Computed values

1. monoclinic (P21/c) ZrO2 with Se on 1.56% of the anion sites, supercell of Zr32O63Se, σij = 0 for all components: HSE06 (remark: not checked against measurements) computed band gap (counting any defect levels) 3.9 eV
2. yttrium–scandium co-doped tetragonal HfO2 (P42/nmc), on 3.12% and 3.12% of cation sites respectively, with 1.56% of O sites vacant as compensation, cell and ions relaxed to zero stress, single Hf30YScO63 SQS cell: LDA (remark: not checked against measurements; the tetragonal cell is distorted, and is tetragonal only on average) computed band gap (counting any defect levels) 4.2 eV
3. (11-20) 180° domain wall in R3c LiTaO3, Y-oriented 180° wall, strained biaxially by +1% normal to the polar axis: HSE06 on r²SCAN+rVV10 geometries (remark: not checked against measurements) computed band gap (of a single domain, on the supercell's k-mesh) 5.4 eV, computed band gap (with the walls, on the supercell's k-mesh) 5.1 eV, valence band edge relative to a single domain's 0.06 eV, conduction band edge relative to a single domain's -0.28 eV
4. Gd,F-codoped monoclinic Hf0.5Zr0.5O2 (P21/c) with Gd on 3.12% of cation sites and F on 1.56% of anion sites, cell and ions relaxed to zero stress, single Zr16Hf15GdO63F SQS cell: r²SCAN+rVV10 (remark: not checked against measurements; 4f levels left out) computed band gap (counting any defect levels) 4.3 eV
5. gadolinium–scandium co-doped tetragonal HfO2 (P42/nmc), on 3.12% and 3.12% of cation sites respectively, with 1.56% of O sites vacant as compensation, cell and ions relaxed to zero stress, single Hf30GdScO63 SQS cell: LDA (remark: not checked against measurements; the tetragonal cell is distorted, and is tetragonal only on average; 4f levels left out) computed band gap (counting any defect levels) 4.2 eV
6. polar Pca2₁ phase of HfO2 with 6.25 cat.% Fe and compensating vacancies on 1.56% of O sites, cell and ions relaxed to zero stress, single Hf30Fe2O63 SQS cell: r2SCAN (remark: not checked against measurements) computed band gap (counting any defect levels) 1.9 eV
7. wurtzite AlN containing 66.7 at.% gallium relative to total cations, cell and ions relaxed to zero stress, single Ga32Al16N48 SQS cell: LDA (remark: the same calculation in HSE06 missed its lab check) computed band gap (counting any defect levels) 2.8 eV
8. Ge-doped tetragonal Hf0.5Zr0.5O2 (P42/nmc) with 6.25% of the cation sites substituted, lattice-matched to the polar phase's (111) plane under 0% biaxial strain, own minimum-energy orientation, cation disorder from a single Hf15Zr15Ge2O64 SQS: HSE06 on r²SCAN+rVV10 geometries (remark: not checked against measurements) computed band gap (counting any defect levels) 6.0 eV